Computed values

## amorphous InGaZnO4, O atom (neighbours Ga at 1.97 Å (which has 5 O), Zn at 2.11 Å (5 O), In at 2.16 Å (5 O), In at 2.33 Å (4 O); 3.54 Å from the defect) at an O vacancy (charge 0; the missing O was bonded to 2 In, 1 Ga and 1 Zn; nearest metals In at 1.9 Å, Zn at 2.0 Å, Ga at 2.0 Å, In at 2.1 Å and Zn at 3.3 Å)
r2SCAN results
remark: not checked against measurements; a learned potential made the glass; with the core hole its sign may differ
initial-state oxygen 1s core-electron binding energy minus its mean value in the film without defects: 0.58 eV
defect-induced initial-state shift in the O 1s binding energy of the same atom: 0.65 eV